Calculated properties

formula & space group & case & theory & remark & surface energy [J/m2] & expt. \\
\hline
carborundum (SiC) & #194 & (10$\bar{1}$0)-oriented surface, 7.4 Å film & PBEsol & - & 3.28 & SiC (hexagonal, P63mc): mean surface energy = 3 J/m² \\
Ti4CrFe2Ni & R3m & (11-20) surface, 10.6 Å film & PBE & doubtful & 2.35 & - \\
CdPb & R-3m & (11-20) surface, 11.8 Å film & PBEsol & - & 0.43 & - \\
In$_5$N$_4$As & #44 & (100)-oriented surface, 7.3 Å film & r2SCAN & doubtful: it includes the strain energy of another functional's geometry & 1.00 & - \\
MnCoNi$_2$ & #216 & (110)-oriented surface, 4.0 Å film & MACE-MPA-0 (machine-learned potential) & - & 1.60 & - \\
Pt2Si & Pnma & (010) surface, 7.3 Å film & WC & - & 1.93 & - \\
alpha-elemental iron & - & (001)-oriented surface, 7.0 Å film & AM05 & doubtful: it includes the strain energy of another functional's geometry & 3.17 & Fe (bcc, Im-3m): mean surface energy = 2.1 J/m² \\
CoNiAl2 & P21 & (100) surface, 13.7 Å film & MACE-MPA-0 (machine-learned potential) & - & 1.92 & - \\
TiW & #11 & (001)-oriented surface, 15.4 Å film & PET-MAD-S 1.6 (machine-learned potential) & - & 2.71 & - \\
CoCuSi2 & Pmn21 & (100) surface, 8.5 Å film & PET-OMat-S (machine-learned potential) & - & 1.55 & - \\
Ag$_2$Ni$_3$Sn$_2$ & #8 & (010)-oriented surface, 4.0 Å film & r²SCAN+rVV10 & doubtful: it includes the strain energy of another functional's geometry & 1.32 & - \\
HfTiN & #65 & (010)-oriented surface, 7.5 Å film & r²SCAN+rVV10 & doubtful: it includes the strain energy of another functional's geometry & 3.05 & - \\
SiGe$_2$N$_4$ & #11 & (010)-oriented surface, 6.0 Å film & PBEsol & - & 2.29 & - \\
ThAg$_2$ & #191 & (11$\bar{2}$0)-oriented surface, 7.2 Å film & r2SCAN & - & 1.37 & - \\
hexagonal GST-124 & #166 & (10$\bar{1}$1)-oriented surface, 7.5 Å film & PET-OMat-S (machine-learned potential) & - & 0.16 & - \\
SnSi2CGe2 & Imm2 & (100) surface, 3.6 Å film & PBEsol & - & 0.73 & - \\